Formula	Case	Theory	Remark	Result
zinc blende AlN with Mg on 12.5% of the cation sites and Zr on 12.5% of the cation sites	stress-free, one quasi-random Al36Mg6Zr6N48 cell	HSE06 on r²SCAN+rVV10 geometries	not checked against measurements	energy difference from the wurtzite phase, E − E_wurtzite 42.1 meV per formula unit
NO adsorbed on bare Pd(111)	coverage 0.95 per nm², intact	rev-vdW-DF2	the same calculation in r2SCAN+rVV10 missed its lab check	adsorption energy (negative if bound) -2.45 eV
hydroxylated monoclinic HfO2(-111), with 2.3 terminal OH and 2.3 bridging OH per nm²	reaction O-H* + Sb(OEt)3 → O-Sb(OEt)2* + EtOH (first ligand exchange), 1.31 nm² cell	RPBE//r²SCAN+rVV10	not checked against measurements	energy of reaction from isolated reactants to isolated products, at the best site identified -0.51 eV
18.8 O per nm² adsorbed on Ge(100)-(2×1) with both atoms of every dimer singly capped by H	surface area of 1.28 nm² per cell	r²SCAN+rVV10	a rebuilt layer, which a real surface needn't reach	number of broken back bonds per cell 18
SiH3CH3 adsorbed on Ru/Si-terminated CsCl-type RuSi(110) precovered with 8.2 CH3 per nm²	in-plane cell area 0.97 nm²	optB88-vdW//rev-vdW-DF2	the same calculation in rev-vdW-DF2 missed its lab check on clean surfaces; the surface itself rearranges; the layer rearranges into a higher form than its reference, and a lower one may exist	adsorption energy E_ads (negative = bound) -0.30 eV
the second transition state in the aqueous cleavage of the Si-O bond of Si(OH)F2-OH by HO2⁻ (keeping its O-O bond)	3 further explicit waters, etchant at 1 mol/L, associative path; at this point: Si-O breaks and H transfer	B3LYP-D4/C-PCM	-	Si-O bond distance (bond to the leaving group) 2.486 Å; unsigned wavenumber of the imaginary mode 112 cm^-1
2H-aluminium nitride	S_N center, charge 0, spin 1/2, about Cs symmetry, nucleus: Al with 3 N at 1.88 to 1.89 Å and 1 S at 2.31 Å, with the most spin	PBEsol on HSE06 geometries	the isotropic part lacks core polarization	²⁷Al isotropic hyperfine coupling constant 196 MHz; ²⁷Al anisotropic hyperfine constant b (A∥ = a + 2b) 22.4 MHz
amorphous In-Ga oxide (In:Ga = 1:2)	O atom (bonded to 1 In and 2 Ga; 2.76 Å from the defect) at interstitial H (charge -1; as H on metal; nearest metals Ga at 1.7 Å, In at 1.9 Å, Ga at 3.0 Å, Ga at 3.3 Å and In at 3.3 Å)	HSE06 on r²SCAN geometries	such values missed their lab check; a learned potential made the glass; usually not the lowest form at this charge	nuclear quadrupole coupling constant C_Q of ¹⁷O 5.14 MHz
hexagonal lanthanum(III) oxide	Ge_La center, charge 0, spin 1/2, about C3v symmetry, nucleus: Ge with 4 O at 1.89 to 1.93 Å, part of the defect and with the most spin	HSE06	this charge is never the stable one; the isotropic part lacks core polarization	principal HFCC A(⁷³Ge), smallest in magnitude -696 MHz; principal HFCC A(⁷³Ge), intermediate in magnitude -696 MHz; largest-magnitude principal value of the ⁷³Ge hyperfine tensor -734 MHz
magnesium aluminium oxide spinel	W_Al center	r²SCAN with HSE06 band edges	-	no-phonon line energy for hole trapping by the defect in charge state 0 4.05 eV; Franck–Condon relaxation energy on hole trapping by the 0 charge state 1.23 eV; mean phonon energy of the q → q + 1 hole-capture transition with q = 0 81 meV; lower limit of the Huang-Rhys parameter for hole capture at q = 0 15.2; classical NMP hole-capture barrier (initial charge state 0) 1.60 eV; photoluminescence linewidth at 300 K for recombination of a valence-band hole with the defect in charge state 0 0.78 eV
adsorbed CH3CH2I on Me-amd-precovered (2.5 nm⁻²) Rh(111)	1.57 nm² cell, Me-amd: N,N'-dimethylacetamidinate	RPBE//rev-vdW-DF2	the same calculation in rev-vdW-DF2 missed its lab check on clean surfaces; the clean surface's cell may differ in width	ΔΔE_ads vs. clean surface (positive = weaker binding) 0.79 eV
H transfer to the surface (SiH2I2* → SiHI2* + H*) on the Si-terminated CoSi2(111) slab with a preadsorbed Co layer of 5.4 atoms nm⁻²	in-plane cell area 1.12 nm²	harmonic transition-state theory on RPBE//rev-vdW-DF2	an adsorbed state may be short-lived; it may split as it lands; no saddle was found on the path	log10 of the forward rate constant in s⁻¹ at 200 °C 13.0; log10 of the forward rate constant in s⁻¹ at 300 °C 13.1; log10 of the forward rate constant in s⁻¹ at 400 °C 13.1
monoclinic gallia	H_i-Vac_Ga pair, Ga site with O coordination number 4 and average bond distance 1.84 Å, supercell moment 2 μB for charge 0, 1 μB for charge -1, metastable atomic arrangement for charge 0	HISS	one charge is never the lowest (negative U); the spin is unsure; this method missed its lab check	(0/1-) CTL above the VBM 1.57 eV; (0/1-) CTL below the CBM 3.82 eV
amorphous oxide with a metal composition of In:Ga:Zn = 1:3:6	Ga atom (with a share of the trapped electrons; neighbours O at 1.88, 1.88 and 1.93 Å; nearest metal Zn at 2.52 Å; 1.69 Å from the defect) at an O vacancy holding one H (charge -1; as H on metal; the missing O was bonded to 1 Ga and 3 Zn; nearest metals Zn at 1.5 Å, Ga at 1.7 Å, Zn at 2.0 Å, Zn at 2.3 Å and Ga at 3.4 Å)	HSE06 on r²SCAN geometries	such values missed their lab check; a learned potential made the glass; metals trap two of the electrons, and in HSE06 such forms are almost never as stable as charge +1	C_Q (e²qQ/h) of ⁷¹Ga 15.7 MHz; quadrupolar asymmetry 0.48
2H-WS2 (P63/mmc) with F on 2.08% of the S sites (7.7×10²⁰ cm⁻³)	bulk layered crystal, periodic array of neutral dopants, at the undoped r2SCAN+rVV10 lattice, site symmetry m, no spin-orbit coupling	TASK on r²SCAN+rVV10 geometries	not checked against measurements; another form is close in energy, and other methods may prefer it; one dopant per cell can't show mixed charge states	number of free carriers per dopant atom in the host bands 0.00
amorphous In-Zn oxide (In:Zn = 2:1)	O atom (bonded to 3 In and 1 Zn; 3.71 Å from the defect) at an O vacancy holding one H (charge -1; as H on metal; the missing O was bonded to 2 In and 2 Zn; nearest metals Zn at 1.8 Å, In at 1.8 Å, Zn at 2.3 Å, In at 2.3 Å and Zn at 3.3 Å)	LAK on r²SCAN geometries	such values missed their lab check; a learned potential made the glass; the structure isn't a minimum in HSE06; it may ionize in a larger cell; metals trap two of the electrons, and in HSE06 such forms are almost never as stable as charge +1	nuclear quadrupole coupling constant C_Q of ¹⁷O 2.61 MHz